## surface-fluorinated wurtzite ZnO(10-10), θ(F) = 11.9 nm⁻², ligand transfer F* + MoO2Cl2 → Cl* + MoO2FCl, which hands Cl to a top Zn atom (originally bonded to 4 F and 1 O), 1.34 nm² cell
ωB97M-V//r2SCAN+rVV10 results
remark: r2SCAN+rVV10 missed its lab check on barriers; a lower path may exist; a more strongly bound state lies off this path; includes a rearrangement after desorption; other bonds change too; the surface is metastable, as it has a lower form
highest overall barrier between any state and a later state, with the desorption step counted: 0.39 eV

## α-cristobalite SiO2(101) slab with 4.9 single Si–OH groups per square nanometer of surface, reaction O-Si(OEt)3* + OH → O-Si(OEt)2(OCHMe)* + H2O (hydrogen abstraction by a radical; following O-H* + Si(OEt)4 → O-Si(OEt)3* + EtOH; the grafted Si is bonded to one O of the surface), 1.63 nm² cell
HSE06-D3(BJ)//r2SCAN+rVV10 with a CCSD(T) cluster correction results
remark: not checked against measurements; no saddle was found
overall barrier height including desorption, max(E_j − E_i) over all states i and later states j: 0.62 eV